DFT results

Within PET-OMat-S (machine-learned potential), Fe at the Ti position in NiAs-type TiSe (on 1 of 18 sublattice sites) is found to have a substitution energy of 2.0 eV.
Ir at the Pt position (next to 6 Pd and 6 Pt) in monoclinic YPt₂Pd₃ [C2/m] (on 1 of 12 sublattice sites) was studied in SG4 (remark: doubtful: it includes the strain energy of another functional's geometry), where its substitution energy equals 0.4 eV.
Within DFT-HSE06, Ge at the Mo position (site 2 of 2) in beta′-MoO₃ (on 1 of 8 sublattice sites) (remark: doubtful: it includes the strain energy of another functional's geometry) is found to have a substitution energy of 5.7 eV.
Within BEEF-vdW, Co at the Ni position (5-fold site) in orthorhombic ScNi₂Ge₃ [Fmmm] (on 1 of 8 sublattice sites) (remark: doubtful: it includes the strain energy of another functional's geometry) is found to have a substitution energy of 0.2 eV.
Y at the Sr position (12-fold site) in orthorhombic Sr₂Ta₂O₇ [Cmcm] (on 1 of 8 sublattice sites) was studied in TM (remark: doubtful: it includes the strain energy of another functional's geometry), where its substitution energy equals 0.8 eV.
Within DFT-PBEsol, Ni at the Al position in monoclinic Sr₃Al₂As₄ [C2/c] (on 1 of 8 sublattice sites) is found to have a substitution energy of 2.0 eV.
Within DFT-PBEsol, Cl at the Se position (next to 2 Sc and 4 Y) in tetragonal YScSe₂ [P4/mmm] (on 1 of 16 sublattice sites) is found to have a substitution energy of 1.0 eV.
In at the Al position (site 1 of 3) in tetragonal Y₂IrPt₃Al₄ [P4̄m2] (on 1 of 16 sublattice sites) was studied in DFT-PBEsol, where its substitution energy equals 1.0 eV.
Sn substituting for Zr (next to 3 S and 3 Se) in a sheet of Zr2TiS3Se3 (1 in 6) was studied in TM (remark: doubtful: it includes the strain energy of another functional's geometry), where its substitution energy equals 3.5 eV.
Se at the Sb position in orthorhombic InGa₄As₄Sb [Imm2] (on 1 of 5 sublattice sites) was studied in DFT-r2SCAN (remark: doubtful), where its substitution energy equals -0.4 eV.
Within DFT-HSE06, In at the Al position (site 3 of 4) in monoclinic TiNi₂Al₅ [P2/m] (on 1 of 20 sublattice sites) is found to have a substitution energy of 0.9 eV.
Nb at the Hf position in rhombohedral HfZrTi₂N₄ [R3̄m] (on 1 of 4 sublattice sites) was studied in DFT-PBEsol, where its substitution energy equals 1.3 eV.
Within DFT-r2SCAN, Te substituting for Se in Ni3InSnSe2 [R-3m] (1 in 8) is found to have a substitution energy of 0.9 eV.
Within DFT-HSE06, Hg at the Ag position (6-fold site) in orthorhombic Ag₂S [Cmcm] (on 1 of 16 sublattice sites) is found to have a substitution energy of 1.2 eV.
Within PET-OMAD-S (machine-learned potential), I at the Cl position in tetragonal Cs₂TaClBr₅ [I4mm] (on 1 of 4 sublattice sites) is found to have a substitution energy of 1.0 eV.
Ge at the C position in Nb₂GaC MAX phase [P6₃/mmc] (on 1 of 8 sublattice sites) was studied in DFT-r2SCAN, where its substitution energy equals 4.2 eV.
Si at the Al position in cubic Ta₃Al₂C [P4₁32] (on 1 of 8 sublattice sites) was studied in DFT-r2SCAN (remark: doubtful), where its substitution energy equals 0.4 eV.
Within DFT-r2SCAN, La at the U position in tetragonal UCoAs₂ [P4/nmm] (on 1 of 8 sublattice sites) (remark: doubtful: it includes the strain energy of another functional's geometry) is found to have a substitution energy of -2.6 eV.
Ag at the Mg position in tetragonal MgHgSi₂P₄ [I4̄] (on 1 of 8 sublattice sites) was studied in DFT-r2SCAN, where its substitution energy equals 2.3 eV.
Al substituting for Zn (site 1 of 2) in Cd2Zn3O5 [Imm2] (1 in 9) was studied in DFT-r2SCAN, where its substitution energy equals -3.6 eV.
Within rVV10, Mn at the Sn position in 4H-SnS₂ (on 1 of 18 sublattice sites) is found to have a substitution energy of -0.2 eV.
Within r²SCAN+SOC, S substituting for N (site 1 of 2) in Sc2Hf3NbN6 [C2/m] (1 in 18) (remark: doubtful: it includes the strain energy of another functional's geometry) is found to have a substitution energy of 2.5 eV.
Co at the Al position in rhombohedral Al₆Ge₅ [R3̄c] (on 1 of 24 sublattice sites) was studied in DFT-HSE06, where its substitution energy equals 2.0 eV.
Sn at the Si position in MgSiO₃ ilmenite (on 1 of 14 sublattice sites) was studied in r²SCAN+rVV10 (remark: doubtful: the cell isn't fully relaxed), where its substitution energy equals 4.3 eV.